Computed values

## rhombohedral B6Ba2MnO12 in R-3
r2SCAN+U and HSE06 results
electronic permittivity: 2.82
ionic permittivity: 4.73
refractive index: 1.68
birefringence: 0.117
reflectance below the gap: 0.064
electronic polarisability: 22.3 Å³ per formula unit

## Ag3AuTe2 in I4132
r²SCAN results
electronic permittivity: 15.6
ionic permittivity: 12.8
refractive index: 3.95
birefringence: 0.000
reflectance below the gap: 0.355
electronic polarisability: 28.4 Å³ per formula unit